{"compound": "La2Be2GeSi", "space_group": "P63mc", "method": "PBEsol, at 300 K with vibrations", "V(300 K) from PBEsol including phonons [Å3/atom]": 20.17}
{"compound": "ReN2 (rhenium dinitride)", "space_group": "P21/c", "method": "PBEsol, at 300 K with vibrations", "V(300 K) from PBEsol including phonons [Å3/atom]": 8.91}